Calculated properties

[r2SCAN ΔSCF] 4H-silicon carbide, Ti_{Si}–Be_{Si}, 4H polytype, charge -2, on the Si site with 4 C at 1.89 to 1.90 Å and the Si site with 4 C at 1.88 to 1.89 Å, atom: Be with 4 C at 1.88 to 1.92 Å, part of the defect (remark: such values missed their lab check, which had only other elements; functionals differ on Be's initial-state shifts): initial-state Be 1s binding-energy shift with respect to the Be_Si defect with charge -2 = 0.18 eV, Be 1s XPS shift due to final-state effects (referenced to beryllium substituting for silicon in the -2 charge state) = -0.02 eV
[r2SCAN ΔSCF] beta-gallia, Ti_{Ga}–Be_{Ga}, charge 0, on the Ga site with 4 O at 1.84 to 1.87 Å and the Ga site with 6 O at 1.94 to 2.08 Å, atom: Be with 4 O at 1.61 to 1.87 Å, part of the defect (remark: such values missed their lab check, which had only other elements; functionals differ on Be's initial-state shifts): initial-state Be 1s binding-energy shift with respect to the Be_Ga defect with charge -1 = 0.58 eV, Be 1s XPS shift due to final-state effects (referenced to beryllium substituting for gallium in the -1 charge state) = 0.02 eV